- the gas-phase dissociative electron attachment e⁻ + n-C5H12 → nBu⁻ + CH3, parent molecule: pentane: ωB97M-V//ωB97X-D3(BJ) (remark: not checked against measurements) thermochemical threshold at 0 K 3.81 eV
- Al₂O₃-covered, arsenic-terminated GaAs(001), model's 4 As atoms bonded to two Ga, one Al and one As in the GaAs in a stack: PBEsol on HSE06 geometries (remark: atoms' shifts narrowly missed their lab check; one small model of the interface) mean As 3d chemical shift (initial state) from the average binding energy in the bulk-like GaAs region 0.38 eV, lower end of the range of initial-state As 3d binding energy shifts from the average line inside the GaAs 0.29 eV, maximum As 3d BE shift in the initial-state approximation, referenced to the mean BE inside the GaAs 0.54 eV
- ScRu3C (Pm-3m): TASK (remark: not checked against measurements) ρ₀λ figure of merit in the constant-mean-free-path approximation 12.4 ×10⁻¹⁶ Ω m²
- amorphous oxide with a metal composition of In:Ga:Zn = 2:1:3, O atom (bonded to 2 In and 1 Ga; 3.75 Å from the defect) at interstitial H (charge +1; as a hydroxyl; nearest metals Zn at 2.5 Å, Zn at 2.5 Å, In at 2.7 Å, Zn at 2.7 Å and In at 3.0 Å): r²SCAN (remark: not checked against measurements; a learned potential made the glass; without the cell's charged background, about 0.2 eV higher per unit of positive charge; with the core hole its sign may differ) initial-state O 1s core-level binding energy shift relative to the O average in the defect-free film 0.20 eV, O 1s binding energy shift in the initial-state approximation, relative to the same atom without the defect -0.03 eV
- hydroxylated bixbyite In₂O₃(111) surface with 3.4 bridging OH/nm², band of the Hf-O stretch of O bonded to Hf and three In (mixed with the skeletal bend at In bonded to six O; one mode per cell) at the reacting site after the step O-H* + HfCl4 → O-HfCl3* + HCl, A_cell = 1.8 nm²: rev-vdW-DF2 (remark: such values missed their lab check in r2SCAN+rVV10; noisy force constants; the product may have lower forms) harmonic wavenumber 665 cm-1
- Ga dangling bond (backed by three As) with added H near the interface of HfO2 on GaAs(110), interface 1 (upper (110) face of GaAs under HfO₂), 0.9 Å into GaAs: r²SCAN (remark: one site in one model; a lower structure may be missing; not checked against measurements) passivation energy referenced to molecular H₂ (negative = exothermic, EF at mid-gap of GaAs) -0.52 eV
- bare W(110) surface, reaction Si(nPr)(OMe)3 → Si(nPr)(OMe)2* + OMe* (Si(nPr)(OMe)3 = trimethoxy(propyl)silane), 1.13 nm² surface unit cell, gas-phase pressure of 10 Pa: transition-state theory on optB88-vdW//r²SCAN+rVV10 (remark: r2SCAN+rVV10 missed its lab check on sticking probabilities) log10 of the reverse rate constant in s⁻¹ at 250 °C 5.3, log10 of the reactive sticking coefficient at 250 °C 0.0
- free-standing (001) slab of polar orthorhombic (Pca21) HfO₂ with 6 cation layers, in-plane lattice biaxially strained by -1.5%, c is the polar axis, negative face decorated with H⁺ and positive face with OH⁻, each at 1 per 25 Å²: HSE06 on r²SCAN+rVV10 geometries (remark: this method missed its lab check; sensitive to the arrangement of H; the k-mesh can miss a band edge) bulk-referenced ionization potential of the positively polarized surface 7.64 eV, ionization energy from the bulk VBM at the negative polar surface 7.92 eV
- single Au atom on free-standing monolayer 1H-MoSe₂ with a single Mo vacancy: HSE06+rVV10 on r²SCAN+rVV10 geometries (remark: not checked against measurements; leaving the opening costs more) through-plane migration barrier across the sheet from the landing site 0.01 eV
- gas-phase reaction Al(CH3CH(CH2)CH3)2(hfac) → Al(CF2C(O)CHC(CF3)O)(CH3CH(CH2)CH3) + CH3CH(CH2F)CH3, hfac: hexafluoroacetylacetonate: PBE0-D3(BJ) (remark: not checked against measurements) heat of reaction, ΔH, at 298 K 108.9 kJ mol⁻¹, reaction entropy at 298 K and 1 bar 199 J/(mol K)
- reaction CrO₂(NH₂)₂⁺(g) → CrO(NH₂)₂(g) + O⁺(g): ωB97M-V//ωB97X-D3(BJ) (remark: not checked against measurements; unsure, as CCSD(T) disagrees; the double hybrid and the other functionals disagree; spin-contaminated) energy of dissociation at 0 K 8.84 eV
- jacutingaite (HgPt₂Se₃): r²SCAN unit-cell parameter a 7.433 angstrom, c 5.401 angstrom; vs experiment: a = 7.348, c = 5.295 Å (jacutingaite, powder X-ray diffraction)
- N3≡Si• dangling bond near the Si₃N₄/GaN polar-face interfaces, 5.1 Å into the amorphous Si3N4 from interface 2, the N face, (000-1), of GaN against Si3N4, total charge 0, reaction: Si-H + HF → Si-F + H2: RPBE (remark: one path at one site in one model; not checked against measurements) Ea (forward) 1.58 eV, reverse barrier 0.57 eV, reaction energy, ΔE 1.00 eV
- gas-phase dissociative ionization e⁻ + SiH2(OtBu) → SiH2⁺ + OtBu + 2 e⁻: PBE0-D3(BJ)//ωB97X-D3(BJ) (remark: not checked against measurements) thermochemical threshold at 0 K 12.74 eV
- Σ13 (510)[001] symmetric tilt grain boundary in C11b WSi2: RPBE (remark: not checked against measurements) grain boundary energy per unit area 1.566 J/m²
- (111) surface of silver carrying 0.9 Cl per nm² on the terrace, etch step *AgCl + *Cl → AgCl2(g) (the Ag is an adatom, and takes Cl from the terrace), A = 1.15 nm² per surface cell: r²SCAN+rVV10 (remark: not checked against measurements; the open-shell product is less sure; the saddle may be that of another motion) overall barrier including desorption (largest rise from any state to a later one) 3.81 eV
- the aqueous conversion of [Zn(HO2)(OH)(H2O)3] (distorted trigonal bipyramidal, singlet, ligand bound by 1 O, protonated at O) to [Zn(HO2)(OH)(H2O)2] (tetrahedral, singlet, ligand bound by 1 O, protonated at O), balanced by liquid water; ligand, in any protonation state: peroxide: r²SCAN-D4/SMD//B3LYP-D4 with no outer waters (remark: not checked against measurements) Gibbs energy change under standard-state conditions at 25 °C -1.5 kJ mol⁻¹
- reaction Mo(PhEt)* → Mo* + PhEt* on Mo(321), PhEt: ethylbenzene: harmonic transition-state theory on RPBE//rev-vdW-DF2 (remark: the barrier may be too low, as DFT didn't follow the whole path) log10 of the rate constant of the forward reaction in s⁻¹ at 200 °C 4.8, log10 of the rate constant of the forward reaction in s⁻¹ at 300 °C 6.3, log10 of the rate constant of the forward reaction in s⁻¹ at 400 °C 7.4, log10 of the backward rate constant in site⁻¹ s⁻¹ at 300 °C and unit coverages 5.7
- Er-substituted m-phase HfO₂ (P21/c) with an Er cation fraction of 6.25% and a compensating O-vacancy fraction of 1.56%, polar-phase (111) in-plane lattice, ε∥ = +2%, this phase in its lowest-energy epitaxial orientation, single quasirandom Hf₃₀Er₂O₆₃ supercell: DFT-LDA (remark: not checked against measurements) short lattice constant of the pseudocubic cell 4.913 angstrom, intermediate pseudocubic lattice parameter 5.065 angstrom, longest pseudocubic lattice parameter 5.267 angstrom
- oxidative attack of HOCl on the Si–Si bond of SiH(SiH₃)₂–SiH₃ (a cluster representing silicon) in water, concerted oxidation with 3 additional explicit waters, etchant concentration 1 mol L⁻¹: r²SCAN-D4/SMD//B3LYP-D4 (remark: this method missed its lab check; the change with temperature is unreliable) log10 of the per-bond transition state theory rate in s⁻¹ at 80 °C in 1 M etchant 1.4
- clean CoSi₂(111) with the surface stacking sequence Si/Co/Si, N atom (in C6H18N3Sn; bonded to 2 C and Sn) of reacted Sn(NMe2)4 (split into C6H18N3Sn (on Co and Si) and C2H6N (on Si)), at a coverage of 0.91/nm²: r²SCAN ΔSCF on r²SCAN+rVV10 geometries (remark: not checked against measurements; other products may be lower) N 1s initial-state CLS (vs. N bonded to 2 C and Sn in gas-phase TDMASn, adsorbate-free surface work function added) 1.94 eV
- interstitial H in amorphous In-Ga-Zn oxide (In:Ga:Zn = 5:1:3), 168-atom sample no. 4, Fermi level at the conduction band minimum, against ½H2: HSE06 (relaxed in HSE06) (remark: a learned potential made the glass; not checked against measurements; includes a lasting rearrangement of the glass) minimum E_form over sites (q = -1, hydroxyl next to 2 trapped electrons) 0.35 eV
- gold at the coincidence interface joining Cu(111) to bcc Ta(110), 0.78 nm² of interface per solute atom, supercell with 14:10 surface cells, rotation angle 10.2°, in-plane strains in Ta of 3.1% and -2.7%: r²SCAN (remark: not checked against measurements; an idealized interface, with no sites tried inside the Ta; the conductor would break within itself first) E_seg^FS (solute on the Ta fracture surface vs. substitutional in bulk Cu, negative if bound) -1.09 eV
- 3C-SiC, substitutional Fe impurity at the C site, spin-1/2 defects of charge +1 at 1×10²⁰ cm⁻³, off-site Fe in a vacancy-interstitial-type geometry, free-carrier scattering omitted: HSE06 (partly with r²SCAN force constants) + T-matrix and Boltzmann transport (remark: the same calculation in r2SCAN missed its lab check on dopants that give free carriers; leaves out scattering by the defect's spin or reorientation; may not be converged in the phonon mesh; from a small supercell, whose images affect the defect strongly) lattice thermal conductivity κL at 300 K in the mass-only approximation for defect scattering 286 W/(m·K)